hexagonal BaCa2In6O12 in P-6, no. 174 was studied in r2SCAN, where its electron effective mass equals 0.28 m_e. C6H14N8O4 in P21/c was studied in r2SCAN+rVV10, where its carbon 2p occupation number per atom equals 2.1, its mean energy of the filled carbon 2p states measured from the valence band edge equals -6.56 eV, its hydrogen 1s occupation number per atom equals 0.5, its mean energy of the filled hydrogen 1s states measured from the valence band edge equals -8.64 eV, its oxygen 2p occupation number per atom equals 4.7 and its mean energy of the filled oxygen 2p states measured from the valence band edge equals -4.23 eV. Within r2SCAN+rVV10, AgBiP2S6 in P-1 is found to have an incompressibility of 28 GPa. cubic TaFeRuGa in F-43m, no. 216 was studied in r2SCAN, where its gallium 4s occupation number per atom equals 1.1, its mean energy of the filled gallium 4s states measured from the valence band edge equals -8.07 eV, its gallium 4p occupation number per atom equals 2.4 and its mean energy of the filled gallium 4p states measured from the valence band edge equals -4.18 eV. Within r2SCAN, tetragonal SrZnIn6 in P4/mmm, no. 123 is found to have a density of states at the Fermi level of 0.28 per eV per atom. Within r2SCAN, rhombohedral La3Rh7Sn2 in R-3m, no. 166 is found to have a lightness (L*) of 81, a CIELAB a* of -1, a CIE b* of 6 and a C* value in CIELAB color space of 6. tetragonal BaPd4Ag2 in I4/mmm, no. 139 was studied in r2SCAN, where its interband imaginary permittivity ε″ at 0.5 eV equals 39, its interband imaginary permittivity ε″ at 0.75 eV equals 37, its interband imaginary permittivity ε″ at 1 eV equals 27, its interband imaginary permittivity ε″ at 1.25 eV equals 22, its interband imaginary permittivity ε″ at 1.5 eV equals 17 and its interband imaginary permittivity ε″ at 2 eV equals 13. Ba2Mo2N5 in C2/m was studied in r2SCAN, where its ε′(633 nm) equals 8.8 and its imaginary part of the dielectric function at 633 nm equals 5.7. orthorhombic Y3Ir3Ga in Cmcm, no. 63 was studied in r2SCAN, where its density of states at the Fermi level equals 0.52 per eV per atom. Within r2SCAN+U, cubic Mn7O12 in Im-3, no. 204 is found to have a plasma energy of 1.98 eV, a v_F,rms of 2.60 ×10⁵ m/s, an interconnect figure of merit ρλ of 34.8 ×10⁻¹⁶ Ω m² and a degree of transport spin polarisation of 100 %. Within r2SCAN+rVV10, orthorhombic ZrSnSe4 in Pmn21, no. 31 is found to have a cell volume per atom of 26.4 A^3/atom. tetragonal K2MnBr5 in I4mm, no. 107 was studied in HSE06, where its calculated minimum vertical gap between the valence and conduction bands equals 1.20 eV. YMg2Ni2 in I4/mmm was studied in r2SCAN, where its avg. Bader vol. (Y) equals 16.8 Å^3, its avg. Bader vol. (Mg) equals 7.1 Å^3 and its avg. Bader vol. (Ni) equals 30.1 Å^3. orthorhombic divanadium nitride (V2N) in Pbcn, no. 60 was studied in r2SCAN, where its vanadium electric field gradient (V_zz) equals -2.79 ×10²¹ V/m², its asymmetry parameter of the electric field gradient at V equals 0.36, its absolute value of the nuclear quadrupole coupling constant of vanadium equals 3.51 MHz, its highest zero-field quadrupole resonance frequency of the V nuclei equals 0.741 MHz, its nitrogen electric field gradient (V_zz) equals -0.19 ×10²¹ V/m² and its asymmetry parameter of the electric field gradient at N equals 0.62. Within r2SCAN, orthorhombic RhIr3 in Cmmm, no. 65 is found to have a cell volume per atom of 14.1 A^3/atom. monoclinic Y6S5 in C2/m, no. 12 was studied in r2SCAN, where its yttrium 4d occupation number per atom equals 2.2, its sulfur 3p occupation number per atom equals 4.6 and its centroid of the occupied S 3p PDOS (E_F = 0) equals -5.53 eV.